Simulation summary

| formula | system | method | remark | per-molecule reaction energy ΔEr (from the uncoated surface and gaseous reactant, ΔEr < 0 favorable) [eV] | Φ_bare [eV] |
|---|---|---|---|---|---|
| clean Ru(0001) | ordered monolayer of the phosphonic acid C18H39O3P (R-PO(OH)2 → RPO3H* + ½ H2, R = octadecyl), grafting density 4.54 molecules/nm², 2 per simulation cell | r²SCAN+rVV10 on rev-vdW-DF2 geometries | not checked against measurements | -3.93 | 5.16 |